According to DFT-HSE06, a H interstitial defect complexed with a Si-for-Hf substitution in ordered Hf0.5Zr0.5O2 [Pc] (polar orthorhombic phase, Hf and Zr in alternate (001) planes, charge 0, spin 1/2, about C1 symmetry, nucleus: Zr with 7 O at 2.09 to 2.31 Å, 3.3 Å from the atom with the most spin) (remark: this charge is never the stable one; the isotropic part is numerically unsure by about 3 MHz; the isotropic part lacks core polarization) has a principal ⁹¹Zr hyperfine value (smallest in size) of -4.22 MHz, a principal ⁹¹Zr hyperfine value (middle in size) of -4.41 MHz and a principal ⁹¹Zr hyperfine value (largest in size) of -6.66 MHz.
According to DFT-HSE06, C on O's site next to Y on Zr's site in monoclinic ZrO2 [P21/c] (charge 0, spin 1/2, on the O site with 3 Zr at a mean 2.09 Å, about C1 symmetry, nucleus: Zr with 7 O at 2.07 to 2.26 Å, 3.12 Å from the atom with the most spin) (remark: the isotropic part is numerically unsure by about 3 MHz; the isotropic part lacks core polarization) has a principal ⁹¹Zr hyperfine value (smallest in size) of -6.99 MHz, a principal ⁹¹Zr hyperfine value (middle in size) of -7.60 MHz and a principal ⁹¹Zr hyperfine value (largest in size) of -10.3 MHz.
At the DFT-HSE06 level, C on O's site next to Zr on Hf's site in monoclinic HfO2 [P21/c] (charge -1, spin 1/2, on the O site with 4 Hf at a mean 2.20 Å, about C1 symmetry, nucleus: Zr with 6 O at 2.06 to 2.30 Å and 1 C at 2.18 Å, part of the defect, 2.18 Å from the atom with the most spin) (remark: this charge is never the stable one; the isotropic part is numerically unsure by about 3 MHz; the isotropic part lacks core polarization) shows a principal ⁹¹Zr hyperfine value (smallest in size) of -34.3 MHz, a principal ⁹¹Zr hyperfine value (middle in size) of -37.4 MHz and a principal ⁹¹Zr hyperfine value (largest in size) of -61.1 MHz.
At the DFT-HSE06 level, P on Si's site next to Zr on Si's site in alpha-quartz SiO2 [P3221] (charge 0, spin 1/2, about C1 symmetry, nucleus: Zr with 5 O at 1.92 to 2.76 Å, part of the defect, 3.15 Å from the atom with the most spin) (remark: this charge is never the stable one; the isotropic part is numerically unsure by about 3 MHz; the isotropic part lacks core polarization) shows a principal ⁹¹Zr hyperfine value (smallest in size) of -1.53 MHz, a principal ⁹¹Zr hyperfine value (middle in size) of -2.14 MHz and a principal ⁹¹Zr hyperfine value (largest in size) of -2.54 MHz.
At the DFT-HSE06 level, F on O's site in ZrSiO4 [I41/amd] (charge 0, spin 1/2, about Cs symmetry, nucleus: Zr with 7 O at 2.12 to 2.34 Å, with the most spin) (remark: hardly checked against measurements for such a metal; this charge is never the stable one; much of the isotropic part may be the PAW potential's error; the isotropic part is numerically unsure by about 3 MHz; the orbital term is left out, and may be large; the isotropic part lacks core polarization) shows a principal ⁹¹Zr hyperfine value (smallest in size) of 77.5 MHz, a principal ⁹¹Zr hyperfine value (middle in size) of 114 MHz and a principal ⁹¹Zr hyperfine value (largest in size) of 165 MHz.